Computed values

Within r2SCAN+rVV10, one H2O molecule in amorphous-phase ZrSiO4 (site of lowest insertion energy in one supercell, nearest atom of the unperturbed glass 2.39 Å from its center, tightest contact H–O 2.00 Å, thermal motion neglected) (remark: a learned potential made the glass; bonds of the glass change; for the intact gas, which may also react with the glass) is found to have a 7th highest harmonic frequency of the guest (host atoms fixed) of 310 1/cm, a 8th highest harmonic frequency of the guest (host atoms fixed) of 210 1/cm and a 9th highest harmonic frequency of the guest (host atoms fixed) of 130 1/cm.